First-principles data

compound	space group	case	functional	result
Lu2Si2O7	P43212	(100) surface, ending in O (out of LuSiO2) over half a plane of O, half a plane of O and LuSiO	r²SCAN	outward relaxation of surface O atoms relative to the slab center 0.02 Å
Ba4B2ON4	Cmce, no. 64	(001) face, terminated by Ba over 2 N	r²SCAN	outward relaxation of surface Ba atoms relative to the slab center -0.24 Å
Hf2(CN2)N2	P-3m1, no. 164	(01-11) face, terminated by N over N and Hf2C	r²SCAN	outward relaxation of surface N atoms relative to the slab center 0.03 Å
InSiS3	P-31m, no. 162	(2-1-15) face, terminated by S (out of In2S6) over 3 S (out of In2S6), Si, In2S3 (out of In2S6), Si, Si, In2S5 (out of In2S6) and Si	r2SCAN+rVV10	outward relaxation of surface S atoms relative to the slab center 0.70 Å